At the DFT-r2SCAN level, a Ga atom (bonded to 5 O; 3.32 Å from the defect) at an O vacancy (charge +2; the missing O was bonded to 1 In, 1 Ga and 1 Zn; nearest metals Ga at 2.1 Å, Zn at 2.1 Å, In at 2.2 Å, Ga at 3.1 Å and Ga at 3.3 Å) in amorphous In-Ga-Zn-O (In:Ga:Zn = 3:2:1) (remark: not checked against measurements; a learned potential made the glass; without the cell's charged background, about 0.2 eV higher per unit of positive charge; with the core hole its sign may differ) shows an initial-state Ga 1s binding energy relative to the average for gallium in the defect-free film of 0.29 eV and an initial-state Ga 1s core-level shift (CLS) from the same atom's binding energy in the pristine structure of 0.23 eV.
At the DFT-r2SCAN level, a Ga atom (bonded to 4 O; 3.41 Å from the defect) at interstitial H (charge -1; as H on metal; nearest metals Zn at 1.6 Å, In at 1.9 Å, Ga at 3.4 Å, Zn at 3.5 Å and Zn at 3.5 Å) in amorphous In-Ga-Zn-O (In:Ga:Zn = 2:1:2) (remark: not checked against measurements; a learned potential made the glass; usually not the lowest form at this charge; without the cell's charged background, about 0.2 eV higher per unit of positive charge; with the core hole its sign may differ) shows an initial-state Ga 1s binding energy relative to the average for gallium in the defect-free film of -0.07 eV and an initial-state Ga 1s core-level shift (CLS) from the same atom's binding energy in the pristine structure of 0.02 eV.
According to DFT-r2SCAN, a Ga atom (bonded to 5 O; 2.23 Å from the defect) at an O vacancy (charge +2; the missing O was bonded to 1 In and 2 Ga; nearest metals Ga at 2.1 Å, Ga at 2.2 Å, In at 2.9 Å, In at 3.3 Å and Ga at 3.4 Å) in amorphous In-Ga oxide (In:Ga = 1:2) (remark: not checked against measurements; a learned potential made the glass; without the cell's charged background, about 0.2 eV higher per unit of positive charge; with the core hole its sign may differ) has an initial-state Ga 1s binding energy relative to the average for gallium in the defect-free film of 0.37 eV and an initial-state Ga 1s core-level shift (CLS) from the same atom's binding energy in the pristine structure of 0.61 eV.
At the DFT-r2SCAN level, a Ga atom (with a share of the trapped electrons; neighbours O at 1.86, 1.87 and 1.92 Å; nearest metal Ga at 2.63 Å; 1.62 Å from the defect) at an O vacancy (charge 0; the missing O was bonded to 2 Ga and 1 Zn; nearest metals Ga at 1.5 Å, Ga at 1.6 Å, Zn at 2.3 Å, Zn at 3.3 Å and Ga at 3.6 Å) in gallium zinc oxide (amorphous, 1 Ga per 1 Zn) (remark: not checked against measurements; a learned potential made the glass; with the core hole its sign may differ) shows an initial-state Ga 1s binding energy relative to the average for gallium in the defect-free film of 0.06 eV and an initial-state Ga 1s core-level shift (CLS) from the same atom's binding energy in the pristine structure of 0.22 eV.
At the DFT-r2SCAN level, a Ga atom (bonded to 4 O; 3.18 Å from the defect) at an O vacancy (charge 0; the missing O was bonded to 2 Ga and 1 Zn; nearest metals Ga at 0.9 Å, Ga at 2.0 Å, Zn at 2.2 Å, Zn at 2.9 Å and Ga at 3.2 Å) in amorphous In-Ga-Zn-O (In:Ga:Zn = 2:3:1) (remark: not checked against measurements; a learned potential made the glass; includes a lasting rearrangement of the glass; with the core hole its sign may differ) shows an initial-state Ga 1s binding energy relative to the average for gallium in the defect-free film of 0.33 eV and an initial-state Ga 1s core-level shift (CLS) from the same atom's binding energy in the pristine structure of 0.07 eV.
According to DFT-r2SCAN, a Ga atom (bonded to 5 O; 2.67 Å from the defect) at interstitial H (charge -1; as a hydroxyl; nearest metals Ga at 2.6 Å, Ga at 2.7 Å, In at 2.9 Å, Ga at 3.0 Å and Ga at 3.4 Å) in non-crystalline InGaZnO4 (remark: not checked against measurements; a learned potential made the glass; metals trap two of the electrons, and in HSE06 such forms are almost never as stable as charge +1; includes a lasting rearrangement of the glass; without the cell's charged background, about 0.2 eV higher per unit of positive charge; with the core hole its sign may differ) has an initial-state Ga 1s binding energy relative to the average for gallium in the defect-free film of -0.05 eV and an initial-state Ga 1s core-level shift (CLS) from the same atom's binding energy in the pristine structure of 0.20 eV.
At the DFT-r2SCAN level, a Ga atom (bonded to 4 O; to 5 O without the defect; 2.19 Å from the defect) at an O vacancy holding two H (charge 0; as two H on metals; the missing O was bonded to 3 Ga; nearest metals Ga at 1.9 Å, Ga at 2.2 Å, Ga at 2.6 Å, Ga at 2.7 Å and Ga at 2.9 Å) in non-crystalline Ga2O3 (remark: not checked against measurements; a learned potential made the glass; with the core hole its sign may differ) shows an initial-state Ga 1s binding energy relative to the average for gallium in the defect-free film of 0.42 eV and an initial-state Ga 1s core-level shift (CLS) from the same atom's binding energy in the pristine structure of 0.43 eV.
According to DFT-r2SCAN, a Ga atom (bonded to 4 O; 2.77 Å from the defect) at an O vacancy holding two H (charge +2; as one H on metal and a hydroxyl; the missing O was bonded to 2 Ga and 1 Zn; nearest metals Ga at 1.8 Å, Ga at 1.9 Å, Zn at 2.6 Å, Ga at 2.9 Å and Ga at 3.7 Å) in amorphous In-Ga-Zn oxide (In:Ga:Zn = 1:4:1) (remark: not checked against measurements; a learned potential made the glass; without the cell's charged background, about 0.2 eV higher per unit of positive charge; with the core hole its sign may differ) has an initial-state Ga 1s binding energy relative to the average for gallium in the defect-free film of 0.00 eV and an initial-state Ga 1s core-level shift (CLS) from the same atom's binding energy in the pristine structure of 0.08 eV.